DFT results

SevenNet-0 (machine-learned potential) predicts that tetragonal TiNb3Ru4 (P4/mmm) (-1.2% equibiaxial strain in (001)) has a mean atomic volume of 15.8 A^3/atom.
rigid-ion Morse (force field) gives orthorhombic Si2GeO6 (C222) (P = 7.5 GPa) a mean atomic volume of 14.1 A^3/atom.
RPBE gives Co4HfZrSi4 (Cmmm) a mean atomic volume of 13.7 A^3/atom.
PET-OMat-S (machine-learned potential) gives trigonal Ga6N3P2As (P3m1) (+2.4% equibiaxial strain in (0001)) a mean atomic volume of 17.1 A^3/atom.